Formula  Space group  System  Method  Remark  Formation energy per atom [eV per atom]  experiment
Ta3Ni4  #139  -  DFT (PBEsol)  -  -0.3  -
Na2H4InO4I  #129  -  SCAN  doubtful: it includes the strain energy of another functional's geometry  -1.4  -
Ag3HfRh8  #156  -  DFT (r2SCAN)  -  0.0  -
Zr3Hf2TiGe2P  #38  ordered Amm2 structure with 33% unlike-atom pairs  DFT (PBEsol)  -  -0.9  -
LiRuPb2O6  R3  -  AM05  doubtful: it includes the strain energy of another functional's geometry  -1.3  -
U2Nb  #191  -  rMS-RPBEl  -  0.0  -
GeTe  #51  -  mBEEF  doubtful: it includes the strain energy of another functional's geometry  0.0  GeTe (R3m): formation enthalpy -7.8 kcal/mol (298 K)
Rb2Sc2Sb2S  #139  -  DFT (r2SCAN)  -  -1.2  -
Cu2HgIn2Se5  #8  -  PBEsol+D3(BJ)  doubtful: it includes the strain energy of another functional's geometry  -0.3  -
InCuO  #11  -  MACE-MPA-0 (machine-learned potential)  doubtful: it relaxed to a cell whose proportions differ from the given one's by over 8%  -0.6  -
In3Ga2SbAs4  Cm  -  DFT (r2SCAN)  -  -0.3  -
BaFe2SnO6  #123  -  optB88-vdW  doubtful: it includes the strain energy of another functional's geometry  -1.9  -
Cd3Mg2Se4Te  #44  -  hybrid DFT (HSE06)  -  -1.0  -
NbO  #129  -  OFR2  -  -1.8  NbO (Pm-3m): formation enthalpy -405.8 kJ/mol (298 K)
VSi2C3  Cmc21  Cmc21 order with 44% unlike pairs  SevenNet-l3i5 (machine-learned potential)  -  0.0  -
InTaNi2  #123  -  DFT (r2SCAN)  -  -0.2  -
L21 MnCo2Sb  -  -  RPA@PBEsol  doubtful: it includes the strain energy of another functional's geometry  -0.1  -
ScYAl2O6  #164  -  DFT (LDA)  -  -3.6  -
HfSi5C3Ge3  #156  -  DFT (PBEsol)  -  0.1  -
Ta2NbVC3  #8  -  DFT (r2SCAN)  -  -0.7  -
GaAl2B2As5  #160  -  DFT (PBEsol)  -  0.0  -
V5CrMn6  #71  -  SCAN+rVV10  doubtful: it includes the strain energy of another functional's geometry  -0.2  -
RhPtCuAl6  P4mm  -  BLYP  doubtful: it includes the strain energy of another functional's geometry  -0.5  -
WRu4NiAl2  R-3m  -  optB88-vdW  doubtful: it includes the strain energy of another functional's geometry  -0.3  -
MgSn2Zn3O6  #99  -  rev-vdW-DF2  -  -1.5  -
RbKAgSb  #187  -  SevenNet-l3i5 (machine-learned potential)  -  -0.3  -
In5BP5Sb  Pmm2  -  DFT (PBEsol)  -  0.0  -
Al2SnGeO7  #8  -  DFT (r2SCAN)  -  -2.4  -
PdCo2PtSn2  #156  -  DFT (LDA)  doubtful  -0.2  -
Ni2Pd2SbAs  #99  -  DFT (r2SCAN)  -  -0.3  -
NbWRuNi5  #25  -  DFT (r2SCAN)  -  -0.1  -
Ta4MgC2As  #187  -  PET-OMat-S (machine-learned potential)  -  -0.4  -